| compound | space group | case | functional | result |
|---|---|---|---|---|
| Li3 Nb1 S3 Te1 | R3m | +1% biaxial strain in the (0001) plane | DFT-PBEsol | volume 29 Å³ per atom |
| Ba1 Pt1 Zn1 | P63/mmc | - | DFT-PBEsol | bulk modulus 60 GPa |